DFT results

crystal  space group  method  mean atomic volume [Å3/atom]
AlBN2  P-4m2  DFT-PBE  8